Relaxed structures from a DFT study of the reaction O-Sn(OMe)3* + H2O → O-Sn(OH)(OMe)2* + MeOH (co-reactant's ligand exchange; following O-H* + Sn(OMe)4 → O-Sn(OMe)3* + MeOH; the grafted Sn is bonded to one O and one OH of the surface) on α-cristobalite SiO2(101) with 4.9 single silanols per nm²

They can include metastable forms, forms that only their symmetry keeps from distorting, and reference structures, such as a clean host or a free molecule. Many lattices were held, and may come from another functional. Learned potentials proposed many of the starting structures, and made any amorphous part.

A slab (3 C, 26 H, 68 O, 32 Si and 1 Sn atoms), relaxed in r2SCAN+rVV10 with the first 40 atoms held:
130
Lattice="12.8567 0 0 -2.0524 12.6918 0 0 0 25" pbc="T T F"
H 7.08 2.814 6
H 3.353 5.987 6
H -0.375 9.16 6
H 8.755 12.333 6
H 1.73 0.184 6.474
H 10.859 3.357 6.474
H 7.132 6.53 6.474
H 3.405 9.703 6.474
O 5.86 1.102 7.332
O 2.133 4.275 7.332
O 11.262 7.448 7.332
O 7.535 10.621 7.332
Si 6.589 2.542 7.355
Si 2.862 5.715 7.355
Si -0.866 8.888 7.355
Si 8.264 12.061 7.355
Si 2.254 0.294 7.843
O 9.266 0.518 7.774
Si 11.383 3.467 7.843
O 5.539 3.691 7.774
Si 7.656 6.64 7.843
O 1.812 6.864 7.774
Si 3.929 9.813 7.843
O 10.942 10.037 7.774
O 0 2.816 7.898
O 9.129 5.989 7.898
O 5.402 9.162 7.898
O 1.675 12.335 7.898
Si 5.232 0.017 8.345
O 2.383 1.84 8.29
Si 1.505 3.19 8.345
O 11.512 5.013 8.29
Si 10.634 6.363 8.345
O 7.785 8.186 8.29
Si 6.907 9.536 8.345
O 4.058 11.358 8.29
O 7.806 2.577 8.414
O 4.078 5.75 8.414
O 0.351 8.923 8.414
O 9.48 12.096 8.414
Si 1.653 8.068 8.849
Si 9.108 1.72 8.856
O 10.408 2.678 8.866
Si 5.378 4.889 8.853
O 6.678 5.85 8.866
O 2.956 9.021 8.868
Si 10.78 11.237 8.856
O -0.774 12.193 8.866
O 5.216 0.669 9.819
O 1.522 3.858 9.807
O 10.659 7.011 9.821
O 6.908 10.176 9.827
O 5.191 4.294 10.343
O 8.943 1.152 10.364
O 1.472 7.5 10.355
O 10.582 10.66 10.352
O 0.103 2.169 11.226
Si 0.856 3.605 11.248
O 9.165 5.371 11.223
Si 4.559 0.443 11.276
Si 9.972 6.776 11.257
O 5.454 8.559 11.303
Si 6.255 9.969 11.283
O 1.764 11.692 11.277
O 3.544 1.644 11.631
O -0.194 4.795 11.566
O 8.965 7.996 11.582
O 5.251 11.192 11.613
Si 9.433 1.393 11.894
Si 5.657 4.511 11.88
Si 1.917 7.688 11.895
Si 11.079 10.869 11.884
O 7.134 3.915 12.145
O -0.307 10.252 12.105
O 10.899 0.793 12.175
O 5.783 6.092 12.206
O 3.398 7.108 12.187
O 5.773 0.503 12.348
O 9.53 2.963 12.251
O 2.029 9.246 12.336
O -1.659 12.434 12.253
Si 12.461 1.142 12.388
O 2.021 3.674 12.358
Si 8.674 4.327 12.37
O 11.125 6.779 12.394
Si 4.958 7.458 12.387
O 7.433 9.996 12.39
Si 1.222 10.676 12.431
Si -0.415 5.898 12.733
Si 8.743 9.111 12.739
Si 5.033 12.35 12.722
Si 3.306 2.777 12.784
O 4.61 3.75 12.842
O 0.864 6.889 12.826
O 10.027 10.087 12.842
O 8.378 0.614 12.854
O -0.115 1.83 13.836
O 8.905 5.019 13.829
O 5.209 8.056 13.894
O 1.485 11.305 13.864
H 0.813 1.816 14.135
O -0.768 5.164 14.142
O 8.354 8.374 14.142
H 2.593 9.137 14.115
O 2.893 2.135 14.195
H 9.812 4.968 14.168
H 6.139 8.155 14.159
O 4.669 11.634 14.151
H -0.364 4.304 14.313
H 8.74 7.506 14.313
H 3.543 1.525 14.684
H 6.307 1.786 14.859
H 3.943 8.979 14.851
O 3.021 9.289 14.98
H 5.213 11.616 14.961
O 4.606 0.726 15.435
Sn 2.651 11.407 15.5
C 5.705 1.568 15.752
H -0.512 10.909 15.794
H 5.316 2.514 16.14
H 6.354 1.118 16.51
H -0.075 12.504 16.451
O 4.337 11.209 16.569
C -0.031 11.421 16.637
O 1.297 10.966 16.85
H -0.605 11.209 17.544
C 4.265 11.207 17.99
H 3.651 10.38 18.362
H 5.283 11.095 18.375
H 3.845 12.143 18.38

A slab (3 C, 26 H, 68 O, 32 Si and 1 Sn atoms), relaxed in r2SCAN+rVV10 with the first 40 atoms held:
130
Lattice="12.8567 0 0 -2.0524 12.6918 0 0 0 25" pbc="T T F"
H 7.08 2.814 6
H 3.353 5.987 6
H -0.375 9.16 6
H 8.755 12.333 6
H 1.73 0.184 6.474
H 10.859 3.357 6.474
H 7.132 6.53 6.474
H 3.405 9.703 6.474
O 5.86 1.102 7.332
O 2.133 4.275 7.332
O 11.262 7.448 7.332
O 7.535 10.621 7.332
Si 6.589 2.542 7.355
Si 2.862 5.715 7.355
Si -0.866 8.888 7.355
Si 8.264 12.061 7.355
Si 2.254 0.294 7.843
O 9.266 0.518 7.774
Si 11.383 3.467 7.843
O 5.539 3.691 7.774
Si 7.656 6.64 7.843
O 1.812 6.864 7.774
Si 3.929 9.813 7.843
O 10.942 10.037 7.774
O 0 2.816 7.898
O 9.129 5.989 7.898
O 5.402 9.162 7.898
O 1.675 12.335 7.898
Si 5.232 0.017 8.345
O 2.383 1.84 8.29
Si 1.505 3.19 8.345
O 11.512 5.013 8.29
Si 10.634 6.363 8.345
O 7.785 8.186 8.29
Si 6.907 9.536 8.345
O 4.058 11.358 8.29
O 7.806 2.577 8.414
O 4.078 5.75 8.414
O 0.351 8.923 8.414
O 9.48 12.096 8.414
Si 1.648 8.065 8.849
Si 10.78 11.238 8.849
Si 9.108 1.72 8.853
O 10.408 2.676 8.867
Si 5.377 4.894 8.857
O 6.682 5.846 8.865
O 2.954 9.018 8.868
O -0.773 12.193 8.866
O 5.242 0.654 9.831
O 1.539 3.843 9.815
O 10.638 6.996 9.831
O 6.951 10.164 9.831
O 1.425 7.474 10.334
O 10.571 10.658 10.339
O 8.94 1.136 10.355
O 5.181 4.339 10.363
O 0.101 2.155 11.214
O 5.514 8.459 11.22
Si 4.579 0.399 11.28
Si 0.872 3.58 11.254
O 9.213 5.334 11.28
Si 9.994 6.755 11.289
Si 6.305 9.867 11.273
O 1.766 11.665 11.251
O -0.162 4.773 11.589
O 8.982 7.961 11.65
O 5.268 11.07 11.616
O 3.588 1.607 11.662
Si 9.44 1.349 11.883
Si 5.663 4.53 11.901
Si 1.934 7.667 11.856
Si 11.097 10.861 11.857
O 3.405 7.031 12.042
O -0.301 10.202 12.04
O 10.911 0.749 12.146
O 7.132 3.893 12.114
O 2.077 9.227 12.247
O -1.611 12.427 12.226
O 9.512 2.907 12.277
O 5.786 6.086 12.322
O 5.783 0.39 12.38
Si 12.471 1.113 12.364
O 2.029 3.609 12.378
Si 8.669 4.284 12.395
O 11.173 6.766 12.396
Si 4.93 7.457 12.368
O 7.442 9.908 12.42
Si 1.23 10.606 12.371
Si -0.373 5.89 12.746
Si 5.064 12.25 12.685
O 8.391 0.527 12.823
Si 3.338 2.753 12.796
O 0.903 6.884 12.831
Si 8.802 9.097 12.8
O 10.046 10.124 12.834
O 4.625 3.736 12.853
O -0.129 1.793 13.824
O 5.138 8.181 13.798
O 1.407 11.251 13.823
O 8.815 4.925 13.88
H 0.79 1.765 14.139
O 2.964 2.112 14.227
H 9.712 5.088 14.2
O -0.689 5.164 14.168
H 5.206 10.641 14.248
O 4.759 11.5 14.16
H -0.377 4.257 14.278
O 8.695 8.463 14.283
H 4.401 8.624 14.296
H 8.053 7.758 14.414
H 6.46 1.728 14.542
H 3.636 1.515 14.658
H 1.468 8.608 15.023
O 4.851 0.643 15.307
H 2.794 7.469 15.32
O 3.385 9.437 15.268
Sn 2.724 11.351 15.295
C 6.008 1.451 15.502
C 2.392 8.451 15.59
H 5.695 2.37 16.006
H -0.369 11.007 16.018
H 6.757 0.95 16.12
H 0.087 12.618 16.62
H 2.155 8.465 16.657
C 0.175 11.54 16.807
O 1.533 11.127 16.88
H 4.44 10.484 17.212
O 4.09 11.386 17.173
H 3.274 11.37 17.719
H -0.301 11.316 17.767

A slab (3 C, 26 H, 68 O, 32 Si and 1 Sn atoms), relaxed in r2SCAN+rVV10 with the first 40 atoms held:
130
Lattice="12.8567 0 0 -2.0524 12.6918 0 0 0 25" pbc="T T F"
H 7.08 2.814 6
H 3.353 5.987 6
H -0.375 9.16 6
H 8.755 12.333 6
H 1.73 0.184 6.474
H 10.859 3.357 6.474
H 7.132 6.53 6.474
H 3.405 9.703 6.474
O 5.86 1.102 7.332
O 2.133 4.275 7.332
O 11.262 7.448 7.332
O 7.535 10.621 7.332
Si 6.589 2.542 7.355
Si 2.862 5.715 7.355
Si -0.866 8.888 7.355
Si 8.264 12.061 7.355
Si 2.254 0.294 7.843
O 9.266 0.518 7.774
Si 11.383 3.467 7.843
O 5.539 3.691 7.774
Si 7.656 6.64 7.843
O 1.812 6.864 7.774
Si 3.929 9.813 7.843
O 10.942 10.037 7.774
O 0 2.816 7.898
O 9.129 5.989 7.898
O 5.402 9.162 7.898
O 1.675 12.335 7.898
Si 5.232 0.017 8.345
O 2.383 1.84 8.29
Si 1.505 3.19 8.345
O 11.512 5.013 8.29
Si 10.634 6.363 8.345
O 7.785 8.186 8.29
Si 6.907 9.536 8.345
O 4.058 11.358 8.29
O 7.806 2.577 8.414
O 4.078 5.75 8.414
O 0.351 8.923 8.414
O 9.48 12.096 8.414
Si 1.647 8.065 8.849
Si 9.109 1.721 8.852
O 10.409 2.678 8.866
Si 5.377 4.891 8.855
O 6.68 5.848 8.866
O 2.955 9.016 8.869
Si 10.782 11.238 8.851
O -0.773 12.194 8.866
O 5.24 0.641 9.837
O 1.543 3.86 9.805
O 10.645 7.014 9.825
O 6.924 10.17 9.83
O 5.195 4.299 10.348
O 1.404 7.483 10.334
O 10.593 10.658 10.347
O 8.952 1.148 10.36
O 0.156 2.14 11.205
Si 0.895 3.582 11.247
O 9.234 5.328 11.241
Si 4.613 0.397 11.304
Si 10.016 6.746 11.282
O 5.516 8.495 11.282
Si 6.303 9.903 11.291
O 1.816 11.653 11.319
O -0.163 4.752 11.592
O 3.604 1.597 11.679
O 8.991 7.931 11.683
O 5.288 11.107 11.669
Si 1.951 7.642 11.848
Si 9.479 1.365 11.878
Si 5.692 4.502 11.878
Si -1.726 10.856 11.864
O 3.423 6.995 11.96
O 10.95 0.758 12.123
O 7.168 3.879 12.099
O -0.269 10.199 12.059
O 5.825 6.066 12.249
O -1.585 12.418 12.243
O 9.566 2.925 12.274
O 2.1 9.194 12.274
O 5.826 0.421 12.387
Si 12.508 1.113 12.361
O 2.066 3.639 12.352
Si 8.702 4.288 12.37
O 11.195 6.761 12.389
Si 4.938 7.411 12.356
O 7.493 9.966 12.384
Si 1.264 10.579 12.414
Si -0.357 5.874 12.746
Si 5.107 12.294 12.743
O 8.444 0.564 12.84
Si 3.355 2.763 12.791
O 4.66 3.725 12.85
O 0.932 6.85 12.831
Si 8.811 9.111 12.776
O 10.081 10.099 12.837
O -0.1 1.808 13.813
O 8.872 4.974 13.839
O 5.09 7.979 13.851
O 1.43 11.187 13.891
H 0.82 1.791 14.131
O 2.94 2.148 14.223
H 9.778 5.005 14.181
O -0.704 5.155 14.165
H 4.435 8.626 14.229
O 4.838 11.635 14.242
H -0.359 4.263 14.3
H 8.393 7.566 14.344
O 8.545 8.516 14.273
H 3.613 1.536 14.64
H 5.566 10.995 14.675
H 6.709 1.638 14.959
H 7.054 9.576 15.017
O 4.853 0.7 15.169
H 1.657 8.575 15.245
Sn 2.879 11.394 15.21
O 3.546 9.49 15.253
O 6.361 10.094 15.472
H 3.046 7.532 15.608
C 5.892 1.523 15.682
H 5.677 9.446 15.705
C 2.616 8.524 15.772
H 5.469 2.512 15.88
H 6.306 1.131 16.619
H 2.451 8.683 16.839
O 2.354 11.235 17.101
H 0.753 12.595 17.191
C 1.646 12.285 17.747
H 4.324 0.478 17.906
H 1.33 11.907 18.724

A slab (3 C, 24 H, 67 O, 32 Si and 1 Sn atoms), relaxed in r2SCAN+rVV10 with the first 40 atoms held:
127
Lattice="12.8567 0 0 -2.0524 12.6918 0 0 0 25" pbc="T T F"
H 7.08 2.814 6
H 3.353 5.987 6
H -0.375 9.16 6
H 8.755 12.333 6
H 1.73 0.184 6.474
H 10.859 3.357 6.474
H 7.132 6.53 6.474
H 3.405 9.703 6.474
O 5.86 1.102 7.332
O 2.133 4.275 7.332
O 11.262 7.448 7.332
O 7.535 10.621 7.332
Si 6.589 2.542 7.355
Si 2.862 5.715 7.355
Si -0.866 8.888 7.355
Si 8.264 12.061 7.355
Si 2.254 0.294 7.843
O 9.266 0.518 7.774
Si 11.383 3.467 7.843
O 5.539 3.691 7.774
Si 7.656 6.64 7.843
O 1.812 6.864 7.774
Si 3.929 9.813 7.843
O 10.942 10.037 7.774
O 0 2.816 7.898
O 9.129 5.989 7.898
O 5.402 9.162 7.898
O 1.675 12.335 7.898
Si 5.232 0.017 8.345
O 2.383 1.84 8.29
Si 1.505 3.19 8.345
O 11.512 5.013 8.29
Si 10.634 6.363 8.345
O 7.785 8.186 8.29
Si 6.907 9.536 8.345
O 4.058 11.358 8.29
O 7.806 2.577 8.414
O 4.078 5.75 8.414
O 0.351 8.923 8.414
O 9.48 12.096 8.414
Si 1.648 8.065 8.849
Si 10.781 11.238 8.849
Si 9.109 1.72 8.85
O 10.408 2.678 8.867
Si 5.377 4.893 8.856
O 6.681 5.848 8.866
O 2.955 9.018 8.868
O -0.773 12.193 8.866
O 5.248 0.669 9.824
O 1.542 3.842 9.817
O 10.641 7.001 9.828
O 6.933 10.152 9.839
O 1.422 7.48 10.336
O 10.577 10.655 10.338
O 8.948 1.131 10.35
O 5.184 4.323 10.355
O 0.113 2.154 11.222
O 1.806 11.646 11.218
Si 4.587 0.397 11.269
Si 0.884 3.579 11.26
O 9.218 5.346 11.284
Si 10.004 6.763 11.29
O 5.509 8.477 11.292
Si 6.311 9.879 11.298
O -0.146 4.773 11.602
O 5.284 11.089 11.649
O 3.571 1.581 11.664
O 8.993 7.97 11.652
Si 9.463 1.358 11.871
Si 5.681 4.505 11.888
Si 1.947 7.655 11.856
Si -1.737 10.857 11.851
O 3.414 7.006 12.016
O -0.273 10.202 12.018
O 10.926 0.738 12.137
O 7.153 3.872 12.091
O 9.552 2.919 12.249
O -1.59 12.423 12.22
O 5.801 6.061 12.305
O 2.107 9.215 12.255
Si 1.261 10.595 12.339
O 5.788 0.415 12.371
Si 12.484 1.104 12.364
O 2.045 3.599 12.382
Si 8.685 4.279 12.386
O 11.187 6.774 12.391
Si 4.931 7.42 12.391
O 7.468 9.929 12.424
Si 5.077 12.29 12.693
O 8.405 0.564 12.822
Si 3.351 2.736 12.794
O 4.65 3.702 12.842
Si -0.364 5.896 12.753
O 0.918 6.883 12.838
Si 8.821 9.106 12.803
O 10.078 10.117 12.837
O -0.127 1.769 13.831
O 1.447 11.274 13.779
O 8.813 4.896 13.881
O 5.121 8.029 13.875
H 0.789 1.747 14.153
O 2.983 2.107 14.234
H 9.706 5.069 14.21
O -0.7 5.179 14.174
O 4.744 11.628 14.189
H -0.35 4.293 14.319
O 8.703 8.476 14.286
H 4.487 8.637 14.309
H 8.018 7.816 14.431
H 5.251 10.849 14.464
H 6.429 1.731 14.557
H 3.653 1.548 14.704
Sn 2.68 11.39 15.292
O 4.867 0.672 15.463
O 3.713 9.693 15.504
C 6.041 1.48 15.55
H -0.257 11.917 16.044
H 6.833 0.999 16.131
H 5.757 2.409 16.052
H 2.218 8.383 16.183
H 3.912 7.871 16.405
C 3.224 8.719 16.447
O 1.498 11.079 16.83
C 0.359 11.928 16.953
H 2.696 0.272 17.174
H 3.205 9.126 17.459
H -0.246 11.547 17.78

A slab (2 C, 22 H, 67 O, 32 Si and 1 Sn atoms), relaxed in r2SCAN+rVV10 with the first 40 atoms held:
124
Lattice="12.8567 0 0 -2.0524 12.6918 0 0 0 25" pbc="T T F"
H 7.08 2.814 6
H 3.353 5.987 6
H -0.375 9.16 6
H 8.755 12.333 6
H 1.73 0.184 6.474
H 10.859 3.357 6.474
H 7.132 6.53 6.474
H 3.405 9.703 6.474
O 5.86 1.102 7.332
O 2.133 4.275 7.332
O 11.262 7.448 7.332
O 7.535 10.621 7.332
Si 6.589 2.542 7.355
Si 2.862 5.715 7.355
Si -0.866 8.888 7.355
Si 8.264 12.061 7.355
Si 2.254 0.294 7.843
O 9.266 0.518 7.774
Si 11.383 3.467 7.843
O 5.539 3.691 7.774
Si 7.656 6.64 7.843
O 1.812 6.864 7.774
Si 3.929 9.813 7.843
O 10.942 10.037 7.774
O 0 2.816 7.898
O 9.129 5.989 7.898
O 5.402 9.162 7.898
O 1.675 12.335 7.898
Si 5.232 0.017 8.345
O 2.383 1.84 8.29
Si 1.505 3.19 8.345
O 11.512 5.013 8.29
Si 10.634 6.363 8.345
O 7.785 8.186 8.29
Si 6.907 9.536 8.345
O 4.058 11.358 8.29
O 7.806 2.577 8.414
O 4.078 5.75 8.414
O 0.351 8.923 8.414
O 9.48 12.096 8.414
Si 1.648 8.064 8.849
Si 10.78 11.238 8.848
Si 9.109 1.72 8.851
O 10.409 2.677 8.866
Si 5.377 4.893 8.855
O 6.681 5.847 8.865
O 2.954 9.018 8.868
O -0.773 12.192 8.866
O 5.252 0.666 9.826
O 1.547 3.836 9.82
O 10.646 7.004 9.827
O 6.93 10.154 9.839
O 1.422 7.477 10.335
O 10.567 10.657 10.337
O 8.946 1.133 10.351
O 5.182 4.32 10.353
O 0.124 2.139 11.22
O 1.819 11.636 11.217
Si 4.596 0.39 11.272
Si 0.893 3.565 11.264
O 9.233 5.334 11.268
Si 10.011 6.755 11.288
O 5.514 8.47 11.286
Si 6.314 9.873 11.3
O -0.139 4.756 11.608
O 3.575 1.569 11.67
O 8.996 7.955 11.656
O 5.284 11.078 11.663
Si -1.738 10.846 11.848
Si 9.465 1.354 11.871
Si 5.688 4.5 11.883
Si 1.95 7.645 11.854
O 3.419 6.999 12.008
O -0.271 10.191 11.989
O 10.928 0.731 12.126
O 7.162 3.87 12.074
O -1.589 12.41 12.23
O 9.557 2.913 12.255
O 5.806 6.056 12.301
O 2.107 9.205 12.258
Si 1.259 10.584 12.328
O 5.793 0.413 12.378
Si 12.486 1.093 12.362
O 2.051 3.581 12.39
Si 8.693 4.277 12.377
O 11.196 6.762 12.388
Si 4.935 7.414 12.385
O 7.475 9.919 12.421
Si 5.081 12.284 12.702
O 8.409 0.559 12.824
Si 3.364 2.726 12.798
O 4.662 3.694 12.838
Si -0.357 5.883 12.755
O 0.924 6.87 12.836
Si 8.824 9.093 12.806
O 10.086 10.099 12.836
O -0.136 1.767 13.827
O 1.422 11.263 13.771
O 8.813 4.91 13.865
O 5.125 8.023 13.868
H 0.774 1.735 14.163
O 3.009 2.101 14.245
H 9.702 5.082 14.203
O -0.692 5.17 14.178
O 4.741 11.651 14.208
H -0.368 4.271 14.31
O 8.706 8.467 14.29
H 4.495 8.643 14.293
H 8.017 7.812 14.441
H 5.28 10.908 14.517
H 3.686 1.578 14.731
H 5.777 0.889 15.284
Sn 2.612 11.329 15.317
O 3.695 9.668 15.495
O 4.9 0.592 15.552
H -0.301 11.94 16.029
H 2.225 8.285 16.08
H 3.926 7.839 16.378
C 3.203 8.657 16.4
O 1.397 10.991 16.817
C 0.289 11.879 16.953
H 2.661 0.197 17.236
H 3.118 9.045 17.417
H -0.355 11.483 17.743

A slab (2 C, 22 H, 67 O, 32 Si and 1 Sn atoms), relaxed in r2SCAN+rVV10 with the first 40 atoms held:
124
Lattice="12.8567 0 0 -2.0524 12.6918 0 0 0 25" pbc="T T F"
H 7.08 2.814 6
H 3.353 5.987 6
H -0.375 9.16 6
H 8.755 12.333 6
H 1.73 0.184 6.474
H 10.859 3.357 6.474
H 7.132 6.53 6.474
H 3.405 9.703 6.474
O 5.86 1.102 7.332
O 2.133 4.275 7.332
O 11.262 7.448 7.332
O 7.535 10.621 7.332
Si 6.589 2.542 7.355
Si 2.862 5.715 7.355
Si -0.866 8.888 7.355
Si 8.264 12.061 7.355
Si 2.254 0.294 7.843
O 9.266 0.518 7.774
Si 11.383 3.467 7.843
O 5.539 3.691 7.774
Si 7.656 6.64 7.843
O 1.812 6.864 7.774
Si 3.929 9.813 7.843
O 10.942 10.037 7.774
O 0 2.816 7.898
O 9.129 5.989 7.898
O 5.402 9.162 7.898
O 1.675 12.335 7.898
Si 5.232 0.017 8.345
O 2.383 1.84 8.29
Si 1.505 3.19 8.345
O 11.512 5.013 8.29
Si 10.634 6.363 8.345
O 7.785 8.186 8.29
Si 6.907 9.536 8.345
O 4.058 11.358 8.29
O 7.806 2.577 8.414
O 4.078 5.75 8.414
O 0.351 8.923 8.414
O 9.48 12.096 8.414
Si 10.78 11.238 8.85
Si 9.109 1.72 8.851
O 10.409 2.677 8.867
Si 5.377 4.892 8.855
O 6.681 5.847 8.865
Si 1.65 8.065 8.85
O 2.953 9.021 8.867
O -0.772 12.192 8.866
O 5.235 0.644 9.835
O 1.542 3.853 9.81
O 10.639 7.001 9.829
O 6.946 10.172 9.828
O 1.442 7.48 10.341
O 10.569 10.662 10.341
O 8.944 1.136 10.354
O 5.179 4.315 10.351
O 0.122 2.163 11.213
O 5.5 8.486 11.225
Si 4.584 0.411 11.292
Si 0.881 3.594 11.252
O 9.211 5.357 11.29
Si 9.999 6.772 11.293
Si 6.304 9.886 11.274
O 1.762 11.682 11.307
O -0.159 4.782 11.587
O 5.279 11.096 11.63
O 3.601 1.626 11.666
O 8.994 7.985 11.65
Si 9.461 1.369 11.874
Si 5.679 4.518 11.881
Si 1.947 7.672 11.866
Si 11.092 10.868 11.86
O -0.31 10.198 12.043
O 10.927 0.759 12.133
O 7.145 3.876 12.087
O 3.421 7.047 12.066
O -1.601 12.433 12.224
O 9.542 2.929 12.252
O 5.815 6.083 12.259
O 2.074 9.235 12.26
O 5.797 0.404 12.38
Si 12.485 1.122 12.362
O 2.043 3.636 12.369
Si 8.674 4.289 12.39
O 11.184 6.781 12.394
Si 4.96 7.447 12.361
O 7.44 9.926 12.419
Si 1.213 10.601 12.394
Si -0.367 5.897 12.747
Si 5.088 12.288 12.687
O 8.412 0.561 12.828
Si 3.347 2.776 12.795
O 0.914 6.887 12.835
Si 8.797 9.113 12.806
O 10.043 10.137 12.843
O 4.638 3.755 12.854
O -0.124 1.806 13.819
O 5.225 8.102 13.815
O 8.791 4.903 13.885
O 1.353 11.213 13.876
H 0.79 1.776 14.149
O 2.961 2.137 14.224
H 9.674 5.11 14.215
O -0.683 5.173 14.167
O 4.808 11.554 14.185
H -0.385 4.261 14.276
O 8.665 8.48 14.286
H 4.522 8.627 14.28
H 5.323 10.742 14.322
H 7.904 7.913 14.449
H 3.629 1.525 14.633
H 1.52 8.617 15.093
O 4.899 0.641 15.156
H 2.878 7.484 15.203
O 3.448 9.457 15.155
Sn 2.772 11.356 15.222
C 2.503 8.452 15.547
H 6.807 1.232 15.766
H 5.509 2.432 15.921
C 5.754 1.373 16.036
H 2.395 8.406 16.636
H 5.601 1.081 17.079
O 2.282 11.345 17.124
H 2.419 10.484 17.532

A slab (2 C, 22 H, 67 O, 32 Si and 1 Sn atoms), relaxed in r2SCAN+rVV10 with the first 40 atoms held:
124
Lattice="12.8567 0 0 -2.0524 12.6918 0 0 0 25" pbc="T T F"
H 7.08 2.814 6
H 3.353 5.987 6
H -0.375 9.16 6
H 8.755 12.333 6
H 1.73 0.184 6.474
H 10.859 3.357 6.474
H 7.132 6.53 6.474
H 3.405 9.703 6.474
O 5.86 1.102 7.332
O 2.133 4.275 7.332
O 11.262 7.448 7.332
O 7.535 10.621 7.332
Si 6.589 2.542 7.355
Si 2.862 5.715 7.355
Si -0.866 8.888 7.355
Si 8.264 12.061 7.355
Si 2.254 0.294 7.843
O 9.266 0.518 7.774
Si 11.383 3.467 7.843
O 5.539 3.691 7.774
Si 7.656 6.64 7.843
O 1.812 6.864 7.774
Si 3.929 9.813 7.843
O 10.942 10.037 7.774
O 0 2.816 7.898
O 9.129 5.989 7.898
O 5.402 9.162 7.898
O 1.675 12.335 7.898
Si 5.232 0.017 8.345
O 2.383 1.84 8.29
Si 1.505 3.19 8.345
O 11.512 5.013 8.29
Si 10.634 6.363 8.345
O 7.785 8.186 8.29
Si 6.907 9.536 8.345
O 4.058 11.358 8.29
O 7.806 2.577 8.414
O 4.078 5.75 8.414
O 0.351 8.923 8.414
O 9.48 12.096 8.414
Si 1.648 8.065 8.849
Si 10.78 11.238 8.849
Si 9.108 1.72 8.853
O 10.409 2.676 8.866
Si 5.378 4.893 8.853
O 6.681 5.848 8.865
O 2.954 9.019 8.868
O -0.773 12.193 8.866
O 5.249 0.66 9.827
O 1.544 3.833 9.822
O 10.641 7.004 9.827
O 6.933 10.159 9.835
O 5.182 4.32 10.35
O 1.425 7.477 10.336
O 10.575 10.656 10.339
O 8.94 1.136 10.354
O 0.095 2.155 11.222
O 1.779 11.662 11.232
Si 4.579 0.405 11.27
Si 0.877 3.575 11.263
O 9.217 5.345 11.273
Si 9.999 6.764 11.288
O 5.487 8.496 11.275
Si 6.298 9.894 11.29
O 3.574 1.605 11.644
O -0.146 4.777 11.596
O 8.988 7.971 11.649
O 5.277 11.109 11.636
Si 9.444 1.36 11.88
Si 5.68 4.518 11.88
Si 1.943 7.658 11.857
Si -1.752 10.859 11.855
O 3.41 7.014 12.032
O -0.288 10.205 12.034
O 10.908 0.739 12.143
O 7.148 3.882 12.087
O 2.097 9.221 12.248
O -1.607 12.425 12.224
O 9.54 2.921 12.257
O 5.808 6.079 12.276
Si 1.248 10.598 12.344
O 5.763 0.414 12.387
Si 12.465 1.106 12.364
O 2.027 3.585 12.399
Si 8.679 4.287 12.384
O 11.181 6.772 12.39
Si 4.933 7.432 12.379
O 7.451 9.927 12.42
Si 5.056 12.295 12.701
O 8.385 0.567 12.83
Si 3.357 2.747 12.787
O 4.635 3.738 12.834
Si -0.367 5.895 12.75
O 0.91 6.89 12.837
Si 8.804 9.105 12.8
O 10.06 10.119 12.836
O -0.144 1.775 13.831
O 1.443 11.257 13.795
O 8.81 4.923 13.869
O 5.147 8.041 13.86
H 0.77 1.741 14.154
O 3.028 2.092 14.227
H 9.701 5.095 14.201
O -0.692 5.171 14.17
O 4.718 11.582 14.175
H -0.379 4.266 14.286
O 8.685 8.475 14.283
H 4.5 8.622 14.315
H 7.994 7.821 14.428
H 5.247 10.809 14.423
H 3.728 1.554 14.666
Sn 2.686 11.327 15.295
O 4.971 0.608 15.448
O 3.705 9.625 15.494
H -0.311 11.556 16.149
H 2.213 8.314 16.177
H 4.971 0.875 16.375
H 3.906 7.789 16.362
C 3.225 8.641 16.429
O 1.579 11.046 16.904
H 2.565 0.163 17.042
C 0.355 11.769 16.994
H 3.226 9.032 17.448
H -0.143 11.457 17.915
